Relaxed structures from a DFT study of a free-standing (10-10) film of 6 cation layers cut from wurtzite (P63mc) ZnO; 2×1 cell, with 2 NH3 taken up on each face per 34 Å² cell

They can include metastable forms, forms that only their symmetry keeps from distorting, and reference structures, such as a clean host or a free molecule. Many lattices were held, and may come from another functional. Learned potentials proposed many of the starting structures, and made any amorphous part.

A film (12 H, 4 N, 24 O and 24 Zn atoms), relaxed in r2SCAN+rVV10:
64
Lattice="6.4613 0 0 0 5.2 0 0 0 34.1" pbc="T T F"
H 3.139 0.117 7.002
H 6.14 4.421 7.155
H 3.592 3.783 7.358
H 1.984 4.265 7.572
N 2.986 4.545 7.642
O 0.223 4.112 7.882
H 3.164 2.245 8.57
H 0.027 2.455 8.757
N 3.217 1.928 9.532
Zn 0.012 5.117 9.548
O 0 1.929 9.586
Zn 3.222 5.194 9.622
Zn 1.701 2.581 10.54
Zn 4.753 2.586 10.499
O 4.865 4.561 10.513
O 1.593 4.553 10.554
O 1.604 1.964 12.399
O 4.846 1.968 12.367
Zn 1.603 5.187 12.407
Zn 4.849 5.19 12.378
Zn 3.232 2.588 13.318
Zn 6.448 2.593 13.318
O 3.234 4.565 13.317
O 6.448 4.566 13.335
O 3.231 1.962 15.18
O 6.456 1.964 15.184
Zn 3.231 5.187 15.184
Zn 6.455 5.19 15.198
Zn 1.613 2.587 16.11
Zn 4.842 2.587 16.119
O 1.616 4.562 16.118
O 4.84 4.561 16.126
O 1.617 1.959 17.976
O 4.847 1.958 17.983
Zn 1.618 5.183 17.985
Zn 4.847 5.183 17.992
Zn 0.003 2.583 18.909
Zn 3.23 2.583 18.911
O 0.003 4.559 18.918
O 3.231 4.558 18.921
O 0.005 1.956 20.775
O 3.235 1.956 20.776
Zn 0.008 5.18 20.787
Zn 3.237 5.18 20.789
Zn 1.62 2.584 21.7
Zn 4.851 2.584 21.698
O 1.622 4.559 21.718
O 4.854 4.559 21.717
O 1.622 1.969 23.578
O 4.853 1.969 23.576
Zn 1.627 5.176 23.598
Zn 4.858 5.176 23.597
Zn 0.018 2.692 24.434
Zn 3.25 2.691 24.433
O 0.016 4.592 24.542
O 3.247 4.592 24.541
H 3.094 0.542 25.738
H 6.324 0.542 25.738
N 2.924 1.502 26.163
N 6.154 1.502 26.164
H 1.919 1.608 26.246
H 5.149 1.608 26.248
H 0.08 1.573 27.098
H 3.31 1.572 27.098
